{"compound": "ordered Cs2CdGe0.5Si0.5Te4(11-1) surface", "space_group": "Cc, No. 9", "method": "r2SCAN+rVV10", "surface energy [J m-2]": 0.26}
{"compound": "BaSi(PO4)2(112) surface", "space_group": "C2/m, No. 12", "method": "DFT (r2SCAN)", "surface energy [J m-2]": 0.84}
{"compound": "(C2H6)(CH4)(HCl)2(PBrF2)", "space_group": "P1, No. 1", "system": "(011) surface", "method": "r2SCAN+rVV10", "remark": "perhaps lowered by a distortion", "surface energy [J m-2]": 0.08}
{"compound": "Cs2TlAs7(112) surface", "space_group": "P2_12_12_1, No. 19", "method": "r2SCAN+rVV10", "surface energy [J m-2]": 0.26}
{"compound": "GdAgTi2O6", "space_group": "Pmn21", "system": "(210) surface", "method": "DFT (r2SCAN)", "surface energy [J m-2]": 1.01}
{"compound": "Y2Sc2Te2Se3S2(01-2) surface", "space_group": "P-1, No. 2", "method": "DFT (r2SCAN)", "surface energy [J m-2]": 0.35}
{"compound": "CaPr2YZn2(10-1) surface", "space_group": "P2_1/m, No. 11", "method": "DFT (r2SCAN)", "surface energy [J m-2]": 0.90}
{"compound": "ErBiO4(110) surface", "space_group": "P2/c, No. 13", "method": "DFT (r2SCAN)", "surface energy [J m-2]": 1.07}
{"compound": "TlBi3Te2I6", "space_group": "P-1", "system": "(101) surface", "method": "r2SCAN+rVV10", "surface energy [J m-2]": 0.18}
{"compound": "MoCrC2(11-23) surface", "space_group": "P-6m2, No. 187", "system": "spin-restricted", "method": "DFT (r2SCAN)", "surface energy [J m-2]": 3.48}
{"compound": "ZrNb13N(001) surface", "space_group": "P4/mmm, No. 123", "method": "DFT (r2SCAN)", "surface energy [J m-2]": 2.12}
{"compound": "IrPTe(100) surface", "space_group": "P2_13, No. 198", "method": "DFT (r2SCAN)", "surface energy [J m-2]": 1.19}